Computed values

r²SCAN+rVV10 predicts that Rb2Pm2HfSe6 in C2/m, monoclinic has a distance to the next valence band of 0.00 eV. r²SCAN predicts that Zr2CdIn in Cmmm, orthorhombic has a reflectance (450 nm) of 44 %, a reflectance (550 nm) of 45 %, a reflectance (633 nm) of 45 % and a reflectance (650 nm) of 45 %. r²SCAN+rVV10 predicts that MgSb4Se7 in P-3m1 has a volume of 26.2 Å³/atom. r²SCAN+rVV10 predicts that C26H30Co2N16O6 in P-1 has a hole mass within layers of 13 m_e, a hole density of states mass of 7.0 m_e, an effective density of valence states at 300 K of 4.6e+20 per cm³, a distance to the next valence band of its spin of 0.05 eV and a distance to the valence top of the other spin of 0.25 eV. r²SCAN gives NiCo2PdTe6 in R3, rhombohedral a computed band gap of 0.00 eV. r²SCAN+rVV10 predicts that PbSe2 in I4/mcm, tetragonal has a colour CIELAB (L*) of 69, a colour CIELAB (a*) of -1, a colour CIELAB (b*) of -2 and a colour CIELAB (C*) of 2. HSE06 gives Cs3TbF6 in Fm-3m (remark: 4f levels left out) a computed band gap of 7.67 eV. HSE06 gives Na3ScU2N6 in C2/m, monoclinic a computed band gap of 2.62 eV. r²SCAN+U gives NaCu2SnF8 in Cmmm, orthorhombic a site moments (Cu) of 0.42 μB. r²SCAN+rVV10 gives CrTe2 in Cmce an absorption of a small sphere in water (400 to 700 nm) of 16 μm²/μm³ and an absorption of a small sphere in water (700 to 1350 nm) of 11 μm²/μm³. r²SCAN predicts that Sc3NiIr2 in P4/mmm, tetragonal has a plasma frequency of 4.88 eV, a rms Fermi velocity of 5.83 ×10⁵ m/s, a resistivity times mean free path of 12.9 ×10⁻¹⁶ Ω m², a lowest plasma frequency of 3.80 eV, a highest plasma frequency of 6.51 eV and a resistivity times mean free path along best axis of 8.35 ×10⁻¹⁶ Ω m². r²SCAN + SOC gives GeO2 in Fddd a valence spin splitting of 0.00 meV, a valence spin splitting coefficient α of 0.00 eV Å, a conduction spin splitting of 0.00 meV and a conduction spin splitting coefficient α of 0.00 eV Å. r²SCAN+U predicts that Cu3Al2(SeO3)6 in P21/c has a largest spin moment within a sphere of 0.72 μB, a mean spin splitting in the top 1 eV of filled states of 0.012 eV, a mean spin splitting in the bottom 1 eV of empty states of 0.003 eV and a best other order less best altermagnet of 0.0 meV per magnetic atom. r²SCAN gives LaScPd in P4/nmm, tetragonal a width of hyperbolic range of 0.00 eV and a mean interband ε2 from 800 to 2500 nm of 24. r²SCAN predicts that Y5Co2Sn in I4/mcm, tetragonal has a computed band gap with spin-orbit coupling of 0.00 eV. r²SCAN gives SrZr2F10 in C2/c, monoclinic a mean Bader charge (Sr) of 1.78 e, a mean Bader charge (Zr) of 2.89 e and a mean Bader charge (F) of -0.76 e.